* tetragonal HfAgBaNaS₄ (I-4, #82): PBEsol (remark: without LO-TO splitting) highest zone-center phonon 367 cm-1
* cubic PtNb (Pm-3m, #221): MACE-MPA-0 (machine-learned potential) (remark: without LO-TO splitting) highest zone-center phonon 25 cm-1
* trigonal RuNiAl₃ (P3m1, #156): PBEsol (remark: without LO-TO splitting) highest zone-center phonon 388 cm-1
* trigonal In₃Ni₄Y₂ (P-3m1, #164): SevenNet-l3i5 (machine-learned potential) (remark: without LO-TO splitting) highest zone-center phonon 187 cm-1
* C4H10O (P1), at 1.5 GPa: HSE06+D3(BJ) (remark: doubtful: the cell isn't fully relaxed; without LO-TO splitting) highest zone-center phonon 3488 cm-1
* cubic Ir₇Cr (Fm-3m, #225): HSE06 (remark: without LO-TO splitting) highest zone-center phonon 234 cm-1
* cubic Ru₇Ni (Fm-3m, #225): SevenNet-0 (machine-learned potential) (remark: without LO-TO splitting) highest zone-center phonon 240 cm-1
* tetragonal Ag₇Ni (I4/mmm, #139): EAM (force field) (remark: without LO-TO splitting) highest zone-center phonon 185 cm-1